Computed values

crystal; symmetry; case; method; remark; result
Ti2Pb2P3F3; P2/m; substitutional C on the P site (C_P) (site 1 of 2), 1 of 9 replaced; DFT-PBEsol; -; substitution energy 2.17 eV
Ga4In2P3Sb3; Pmm2; substitutional Cd on the In site (Cd_In), 1 of 4 replaced; MACE-MPA-0 (machine-learned potential); -; substitution energy 0.17 eV
2H-TaS2; P63/mmc; sheet, 1 layer; WC; doubtful: it includes the strain energy of another functional's geometry; formation energy -1.11 eV/atom
NiFeB2; -; thin film exposing the (010) face, ≈7-Å-thick layer with the outermost Fe substituted by Pd, indices in the ordered crystal's lattice basis; DFT-PBE; -; "density of states within about 0.2 eV of the Fermi energy 0.430 states/eV per atom; degree of spin polarisation around E_F 10.02 %; largest local magnetic moment (spin contribution) 0.993 μ_B"